Simulation summary

formula & space group & functional & result \\
\hline
CoNi2Cu & P4/mmm & r2SCAN & volumetric mass density 9.25 g/cc; formation energy with respect to competing phases 32 meV/atom; cohesive energy E_c 4.46 eV per atom; N(E_F) 0.74 per eV per atom \\
Rb3Co2O5 & Ama2 & r2SCAN+U & mean atomic volume 20 Å^3/atom \\